DFT results

When Al_Y-V_O in cubic Y2O3 (Ia-3) (charge -1, spin 1/2, on the Y site with 6 O at a mean 2.28 Å, about C1 symmetry, nucleus: O with 4 Y at 2.24 to 2.34 Å, 6.18 Å from the atom with the most spin) is calculated with r2SCAN on HSE06 geometries, the nuclear quadrupole coupling constant of ¹⁷O is -0.70 MHz and the spin-up minus spin-down electron count in the atom's Voronoi cell is 0.010 electrons.

We ran B3LYP-D4/C-PCM on the transition state in the aqueous cleavage of the Si-O bond of Si(C2H5)(CH3)2-OSiH3 (a cluster model of a silylated oxide or low-k film) by water (3 further explicit waters, in pure water, direct path with no adduct; at this point: Si-O forms and Si-O breaks) and found that its r(Si–O_leaving) is 2.831 Å, its magnitude of the unstable-mode frequency is 92 cm-1, its Si···O distance for the bond being formed is 1.813 Å and its ∠(incoming group···central atom–leaving group) is 176 °.

When Cl adatom on Si-precovered (13.7 per nm²), Si-terminated NbSi2(10-12) (1.53 nm² cell) is calculated with RPBE//rev-vdW-DF2 (remark: the same calculation in rev-vdW-DF2 missed its lab check on clean surfaces; the surface itself rearranges; the layer has a lower arrangement that the search missed), the adsorption energy E_ads (negative = bound) is -3.37 eV and the ΔΔE_ads vs. clean surface (positive = weaker binding) is -0.14 eV.

When a freestanding 0.67-nm-thick (100)-oriented thin film of NbP (I41md) (4 atomic layers, with 2.6 O atoms/nm² adsorbed in an ordered layer on the top face) is calculated with DFT-r2SCAN (remark: magnetic here, unlike the bulk, perhaps spuriously), the vertical distance of oxygen above the slab's uppermost atom is 0.86 Å and the shortest O–Nb adsorbate–substrate distance is 2.08 Å.

When the reaction Rh(acac)(cod)* → Rh(acac)* + cod* on Rh(111) precovered with 4.5 C2H5 per nm² (1.57 nm² cell, acac: acetylacetonate, cod: 1,5-cyclooctadiene) is calculated with rev-vdW-DF2 (remark: this method missed its lab check on clean surfaces' barriers), the activation barrier relative to the adsorbed reactant is 2.51 eV and the apparent activation barrier, referenced to the gas-phase reactant is 1.74 eV.

We ran r2SCAN on HSE06 geometries on Al_Zr-Ta_Zr in monoclinic ZrO2 (charge -1, spin 1/2, about C1 symmetry, nucleus: Al with 6 O at 1.86 to 2.12 Å, part of the defect, 3.77 Å from the atom with the most spin) and found that its e²qQ/h of ²⁷Al is -3.05 MHz and its spin-up minus spin-down electron count in the atom's Voronoi cell is 0.000 electrons.

We ran PBE0-D3(BJ)//ωB97X-D3(BJ) on the gas-phase protolysis Ga(CH3O)(CH3)2 + CH3OH → Ga(CH3O)2(CH3) + CH4 (remark: the same calculation in ωB97M-V missed its lab check on activation energies) and found that its 298 K activation enthalpy for the singlet channel measured from the separated-reactant asymptote is 42.0 kJ mol⁻¹.

When the aqueous cleavage of the Si-C bond of Si(OH)2-CH2 in the ring Si(OH)2CH2(SiH2CH2)2 (a cluster model of SiC or SiCO) by HF2⁻ (3 further explicit waters, etchant at 1 mol/L, associative path) is calculated with B3LYP-D4/C-PCM (remark: this method missed its lab check), the Gibbs free energy increase at 25 °C between the two points that define the ωB97M-V barrier is 172.2 kJ mol⁻¹.

When the reaction O-H* + O-SiH2Me* → (O)2SiHMe* + H2 (later ligand exchange; following O-H* + SiH3Me → O-SiH2Me* + H2; the grafted Si is bonded to one O of the surface) on amorphous SiO2 with 4.1×10¹⁴ OH/cm² (1.45 nm² cell) is calculated with HSE06-D3(BJ)//r2SCAN+rVV10 (remark: r2SCAN+rVV10 missed its lab check on barriers; one patch of a glass that a learned potential made), the reaction barrier is 1.43 eV and the Eb,rev referenced to the adsorbed products is 2.08 eV.

When an H atom (neighbours Ga at 1.67 Å (which has 4 O), Ga at 1.90 Å (4 O); nearest O at 2.28 and 2.36 Å) at an O vacancy holding two H (charge 0; as two H on metals; the missing O was bonded to 3 Ga; nearest metals Ga at 2.0 Å, Ga at 2.1 Å, Ga at 2.5 Å, Ga at 3.4 Å and In at 3.5 Å) in amorphous InGaO_x (In/Ga = 1/5) is calculated with LAK on r2SCAN geometries (remark: such values missed their lab check, which had only other elements; a learned potential made the glass), the ²H C_Q is 0.049 MHz and the η (EFG) is 0.62.

We ran r2SCAN+rVV10 on rev-vdW-DF2 geometries on an ordered monolayer of the sulfonic acid C8H18O3S (R-SO3H → RSO3* + H*, R = octyl, H* on a surface anion) on clean RuO2(110) surface (3.4 molecules per nm², 2 per cell) (remark: not checked against measurements; r2SCAN+rVV10's magnetism here may be an artefact; without spin, though the layer may be magnetic) and found that its energy of reaction per attached molecule starting from the unfunctionalised substrate and the gas (negative if downhill) is -3.39 eV.

When C2/m β-Ga2O3 as a free-standing (100) film of 6 cation layers (indexed on a 12.2 × 3.0 × 5.8 Å cell, 2×1 cell, bare, doped with 1 Si for Ga and 1 N for O per 35 Å² cell, dopants in the middle layers) is calculated with r2SCAN+rVV10 (remark: not checked against measurements), the solution energy (taking up α-cristobalite and NH3 and giving off β-Ga2O3 and H2O) is 2.137 eV per Si and the size of the change in the vacuum-level discontinuity caused by doping is 0.70 eV.